First-principles data

At the r2SCAN ΔSCF on r2SCAN+rVV10 geometries level, a C atom (in C5HCuF6O2; bonded to O and 2 C; one of 2 alike) of the adsorbed product of the step Si-H* + Cu(hfac)2 → Si-Cu(hfac)* + Hhfac on Si(100)-(2×1):H with H–Si–Si–H dimers (adsorbed at a surface density of 0.85 × 10¹⁴ per cm²) (remark: not checked against measurements; the product may have lower forms) shows an initial-state part of the C 1s shift (relative to C bonded to 4 H in gaseous CH4) of 3.68 eV.

According to r2SCAN ΔSCF on r2SCAN+rVV10 geometries, a C atom (bonded to 3 H and Si; one of 3 alike) of intact adsorbed SiMe3F on clean Mo(110) (adsorbed at a surface density of 0.89 × 10¹⁴ per cm²) (remark: not checked against measurements; at best metastable, as a reacted form is lower) has an initial-state part of the C 1s shift (relative to C bonded to 3 H and Si in gaseous SiMe3F, after adding the adsorbate-free surface's work function) of 1.04 eV.

At the r2SCAN ΔSCF on r2SCAN+rVV10 geometries level, a C atom (bonded to 4 C) of intact adsorbed dicobalt hexacarbonyl tert-butylacetylene on hydroxylated monoclinic ZrO2(-111), with 4.5 bridging OH per nm² (coverage 0.75 per nm²) (remark: not checked against measurements; at best metastable, as a reacted form is lower) shows an initial-state part of the C 1s shift (relative to C bonded to 4 C in gaseous CCTBA) of 0.12 eV.

At the r2SCAN ΔSCF on r2SCAN+rVV10 geometries level, a C atom (bonded to 3 H and N; one of 4 alike) of intact adsorbed Hf(NEtMe)4 on pristine TiN (100) facet (adsorbed at a surface density of 0.56 × 10¹⁴ per cm²) (remark: not checked against measurements) shows an initial-state part of the C 1s shift (relative to C bonded to 3 H and N in gaseous Hf(NEtMe)4, a mean over 4 such atoms, after adding the adsorbate-free surface's work function) of 0.32 eV.

According to r2SCAN ΔSCF on r2SCAN+rVV10 geometries, a C atom (in CHO2; bonded to H and 2 O) of reacted HCOOH (split into CHO2 (on Hf) and H (on O)) on hydroxylated m-HfO<sub>2</sub>(001) at a bridging OH coverage of 7.6 nm⁻² (adsorbed at a surface density of 0.95 × 10¹⁴ per cm²) (remark: not checked against measurements; other products may be lower) has an initial-state part of the C 1s shift (relative to C bonded to H and 2 O in gaseous HCOOH) of -0.18 eV.

At the PBEsol ΔSCF on HSE06 geometries level, a C atom (bonded to 1 H at 1.10 Å and 3 Si at 1.86 to 1.87 Å; bonded to the added H; 1.1 Å into the 4H-SiC from the interface) at interstitial H (charge 0; spin moment 1 μB; 0.1 Å into the 4H-SiC from the interface) in a stack of SiO<sub>2</sub> on (1-100)-oriented SiC (4H polytype) (remark: atoms' shifts narrowly missed their lab check; one small model of the interface) shows an initial-state part of the C 1s shift (relative to the mean line inside the 4H-SiC without the defect) of -0.31 eV and a final-state (screening) part of the C 1s shift (relative to the mean line inside the 4H-SiC without the defect) of 0.38 eV.

According to r2SCAN ΔSCF on r2SCAN+rVV10 geometries, a C atom (in C5H7O2; bonded to O and 2 C; one of 2 alike) of reacted acetylacetone (enol) (split into C5H7O2 (on Ga) and H (on O)) on clean (010) surface of β-Ga<sub>2</sub>O<sub>3</sub> (adsorbed at a surface density of 0.73 × 10¹⁴ per cm²) (remark: not checked against measurements; the surface is metastable, as it has a lower form; other products may be lower) has an initial-state part of the C 1s shift (relative to C bonded to O and 2 C in gaseous Hacac, C-O 1.25 Å, C-C 1.43 to 1.50 Å) of 1.79 eV.

According to r2SCAN ΔSCF on r2SCAN+rVV10 geometries, a C atom (bonded to 3 H and C; 5.1 Å above the adsorbate-free surface's top heavy atom; one of 3 alike) of intact adsorbed Mo(NtBu)2(NMe2)2 on Ru(0001) with one hcp-bound O atom per four top-layer Ru atoms (2×2 periodicity) (adsorbed at a surface density of 0.57 × 10¹⁴ per cm²) (remark: not checked against measurements) has an initial-state part of the C 1s shift (relative to C bonded to 3 H and C in gaseous Mo(NtBu)2(NMe2)2, after adding the adsorbate-free surface's work function) of 1.86 eV.

At the r2SCAN ΔSCF on r2SCAN+rVV10 geometries level, a C atom (in C11H10Co2O5; bonded to O and Co; one of 5 alike) of the adsorbed product of the step CCTBA → CO* + C11H10Co2O5* (CCTBA dissociates at its Co-C bond) on clean (0001)-oriented α-Al<sub>2</sub>O<sub>3</sub> surface (adsorbed at a surface density of 0.73 × 10¹⁴ per cm²) (remark: not checked against measurements; the product may have lower forms) shows an initial-state part of the C 1s shift (relative to C bonded to O and Co in gaseous CCTBA, a mean over 6 such atoms) of -0.09 eV.

According to r2SCAN ΔSCF on r2SCAN+rVV10 geometries, a C atom (in C8H13Pt; bonded to H, 2 C and Pt; one of 4 alike) of the adsorbed product of the step Pt(MeCp)Me3 → Pt(MeCp)Me2* + Me* on bare Cu(111) (coverage 1.14 per nm²) (remark: not checked against measurements; the product may have lower forms) has an initial-state part of the C 1s shift (relative to C bonded to H, 2 C and Pt in gaseous Pt(MeCp)Me3, C-C 1.43 Å, C-Pt 2.33 Å, after adding the adsorbate-free surface's work function) of 1.46 eV.

According to r2SCAN ΔSCF on r2SCAN+rVV10 geometries, a C atom (in C2H6NSb; bonded to 3 H and N; one of 2 alike) of the adsorbed product of the step O-Sb(NMe2)2* + H → O-Sb(NMe2)* + HNMe2 (earlier: Sb(NMe2)3 binds at O-H and loses NMe2 as HNMe2) on hydroxylated α-cristobalite SiO<sub>2</sub>(101) (single silanols, 4.9 OH/nm²) (adsorbed at a surface density of 0.61 × 10¹⁴ per cm²) (remark: not checked against measurements; the product may have lower forms) has an initial-state part of the C 1s shift (relative to C bonded to 3 H and N in gaseous Sb(NMe2)3) of 0.60 eV.

According to r2SCAN ΔSCF on r2SCAN+rVV10 geometries, a C atom (in C3H8AlO2; bonded to H, O and 2 C) of the adsorbed product of the step O-AlMe(OiPr)* + H2O → O-Al(OH)(OiPr)* + CH4 (earlier: AlMe2(OiPr) monomer binds at O-H and loses Me as CH4) on hydroxylated hexagonal La2O3(0001), with 10.0 OH per nm² (coverage 0.83 per nm²) (remark: not checked against measurements; one of several forms of this termination; the surface is metastable, as it has a lower form; the product may have lower forms) has an initial-state part of the C 1s shift (relative to C bonded to H, O and 2 C in gaseous AlMe2(OiPr)) of -0.47 eV.